Computed values

When Ti2Re (P-3m1) is calculated with RPBE (remark: −2.56 eV on another face), the nitrogen adsorption energy calculated with the RPBE functional is -2.07 eV.
When the (111) facet of C15 CaIr2 is calculated with RPBE, the nitrogen adsorption energy calculated with the RPBE functional is -0.43 eV, the energy of adsorption of N2 (GGA-RPBE) is -1.08 eV and the RPBE adsorption energy of N relative to that of N2 is 0.65 eV.